Sn_Si in NiSi(010) (Ni/Si-terminated, site depth 1.6 Å), shortest axis b, longest axis c by rev-vdW-DF2 (remark: metastable, as a structure with a displaced host atom lies lower) → perpendicular height of tin measured from the outermost atoms of the clean surface -1.47 angstrom, Sn off-centering distance 0.21 angstrom, d_min(Sn–Ni) 2.46 angstrom, d_min(Sn–Si) 2.78 angstrom, Sn Bader charge 0.56 e, Δr_max (host atoms) 0.38 angstrom